Simulation summary

(100)-oriented Ag2SnS2Se surface in Cmc21, 18.3 Å thin film by DFT-r2SCAN -> surface energy γ 0.2 J m⁻²
Rb2MgClBr3 in Immm by DFT-PBEsol -> calculated smallest direct gap 4.188 eV
HfPt6Cu in P4/mmm, Zn_Cu, 1 in every 4 substituted by r2SCAN+rVV10 -> substitutional energy -1.1 eV
Ga2TeSe in P-6m2, neutral V_Te, 32-atom supercell, referenced to the pure elements by PBEsol+D3(BJ) -> formation energy 2.2 eV
Pt3TeS2Se3 in Cm, sheet, 2 layers by DFT (LDA) (remark: doubtful) -> ionization potential 5.0 eV
V2MoAu, (100)-oriented film, ~9 Å thick, indexed on the ordered crystal's axes, outermost Au replaced by Pt by DFT-PBEsol -> magnetic moment per atom 0.2 μB per atom
Mg2AlBiO6 in R3, Sn substituting for Al, 1 in 4 by DFT-r2SCAN -> lattice constant a 5.213 Å, c lattice constant 13.96 Å, doped-site bond distance d_avg, averaged over the 6 nearest neighbours 2.058 Å, ΔV/V (per-atom volumes) 3.394 %
(010)-oriented LuSeO3F surface in P21/m, 13.8 Å thin film by HISS -> conduction band minimum below the vacuum level 2.0 eV
Cd5STe4 in Cm by evGW0@r2SCAN -> calculated largest spacing between adjacent energy levels near the Fermi level 1.360 eV, calculated energy gap between occupied and unoccupied states 1.360 eV
(100)-oriented NaMg2InSe4 surface in I-42m, 15.6 Å thin film by BEEF-vdW -> conduction band minimum below the vacuum level 4.5 eV
(100)-oriented K3VO4 surface in I-42m, 5.6 Å thin film by DFT-HSE06 -> surface energy γ 0.3 J m⁻²
Sn3PO4F3 in P1, H_O (1-fold site), 1 in every 12 substituted by SCAN+rVV10 -> total spin moment per cell 1 Bohr magnetons, maximum spin magnetic moment on a single atom 0.144 Bohr magnetons
FeCo2Pt5Ni2 in P4/mmm by DFT-PBEsol (remark: without LO-TO splitting) -> highest-frequency Γ mode without LO–TO splitting 268 cm^-1
Pd4Al in P213 by MS-B86bl -> density of electronic states g(E) within roughly 0.4 eV on either side of the Fermi level 0.706 states/eV per atom
La4RhPtTe2 in P2/m by HISS -> density of electronic states g(E) within roughly 0.4 eV on either side of the Fermi level 0.503 states/eV per atom
MgLaYAg in P4mm by DFT-r2SCAN -> lattice constant a 3.802 Å, c lattice constant 7.570 Å, mass per unit volume 5.463 g/cm3, ⟨d_NN⟩ 3.219 Å, minimum atomic pair distance r_min 3.125 Å